Computed values

| Compound | Symmetry | System | Method | Result |
|---|---|---|---|---|
| K2PdS2 | Immm | (100) surface, 10.8 Å film | optB88-vdW | electron affinity 2.84 eV |
| antimony telluride | P-3m1 | two-dimensional crystal, 1 layer | PET-OMAD-S+D3(BJ) (machine-learned potential) | cleavage energy 0.70 J/m2 |